Simulation summary

1. reaction Ru(acac)* + O* → Ru* + CH3C(O)2CHC(CH3)O* on Ru(10-11), acac: acetylacetonate: harmonic transition-state theory on optB88-vdW//rev-vdW-DF2 (remark: the same calculation in rev-vdW-DF2 missed its lab check on barriers; close to its periodic image, so may depend on the cell's size; the saddle is only one stage's, and another may be higher; the barrier may be too low, as DFT didn't follow the whole path; DFT didn't follow the whole path; the saddle is mainly another motion than the bond's breaking) log10 of the forward rate constant in s⁻¹ (200 °C, per site at unit coverages) -8.5, log10 of the forward rate constant in s⁻¹ (300 °C, per site at unit coverages) -4.8, log10 of the forward rate constant in s⁻¹ (400 °C, per site at unit coverages) -2.3
2. Be-doped rock-salt MgO (4 Be replacing Mg in 16 formula units), one quasi-random cell, (001) film clamped to the lattice of VN, space group P1, pseudocubic axes a ≤ b: PBEsol on r²SCAN+rVV10 geometries (remark: not checked against measurements) mean Born effective charge of O along a -1.94 e, mean Born effective charge of O along b -1.94 e, mean Born effective charge of O along c -1.95 e
3. InAs (F-43m), Ga on In's site at the coherent twin boundary on (111), a rotation twin, charge 0: DFT-r2SCAN Bader charge of Ga (on the site nearest the fault plane) 0.78 e, distance from Ga to its nearest atom (on the site nearest the fault plane) 2.499 Å, Bader charge of Ga (far from the fault) 0.77 e, distance from Ga to its nearest atom (far from the fault) 2.497 Å, relaxation volume (far from the fault) -12.5 Å³
4. dissociation of adsorbed CH3C into adsorbed CH2C and H on Mo(110): RPBE//rev-vdW-DF2 activation barrier from the adsorbed reactant 0.68 eV
5. SiH3SiH2 coadsorbed with a pre-existing Cp adlayer (1.9 per nm²) on Ni/Si-terminated NiSi(111), in-plane cell area 1.54 nm²: optB88-vdW//rev-vdW-DF2 (remark: the same calculation in rev-vdW-DF2 missed its lab check on clean surfaces) formation energy (against SiH4(g) and H2(g)) -1.16 eV
6. clean Si(001)-(2×1) with a single substitutional Sn in the top layer, at the nearest equivalent site not directly bonded to the reaction site, reaction PH3(g) → PH2* + H* (dissociative adsorption) at the two atoms of one dimer (bare Si and bare Si), A = 2.36 nm² per surface cell: transition-state theory on r²SCAN+rVV10 (remark: this method missed its lab check on barriers; the adsorbed state is at another site) log10 of the rate constant of crossing the barrier in s⁻¹ (from the adsorbed state, 400 °C) 6.4, log10 of the rate constant of crossing the barrier in s⁻¹ (from the adsorbed state, 600 °C) 7.8, log10 of the rate constant of crossing the barrier in s⁻¹ (from the adsorbed state, 800 °C) 8.7, log10 of the rate constant of crossing the barrier in s⁻¹ (from the adsorbed state, 1000 °C) 9.3
7. the gas-phase reaction Al(EtCp)(CH3)2 → Al(cyclo[C(CH2CH2)CHCHCHCH])(CH3) + CH4: transition-state theory on r²SCAN-D4//PBE0-D3(BJ) with Lindemann falloff (remark: the same calculation in ωB97M-V missed its lab check on main-group rates) log10 of the rate constant in s⁻¹ (300 °C, in 100 Pa of N2) -5.1
8. β-Si3N4(0001) surface terminated with 6.0 OH nm⁻² and 6.0 NH nm⁻², reaction O-H* + Hf(NMe2)4 → O-Hf(NMe2)3* + HNMe2 (Hf(NMe2)4 = tetrakis(dimethylamido)hafnium) at a full inhibitor layer of (dimethylamino)trimethylsilane (bound by SiMe3(NMe2) + H* → SiC3H9* + C2H7N; 2.0 per nm²), less one molecule per cell,, 1.50 nm² surface unit cell, gas-phase pressure of 10 Pa: transition-state theory on ωB97M-V//r²SCAN+rVV10 (remark: not checked against measurements; from a constrained structure, not a true saddle; the slab has a lower form; with estimated vibrations) log10 of the net rate per site in s⁻¹, ignoring competing reactions (150 °C) 4.1, log10 of the net rate per site in s⁻¹, ignoring competing reactions (250 °C) 4.1, log10 of the net rate per site in s⁻¹, ignoring competing reactions (350 °C) 4.0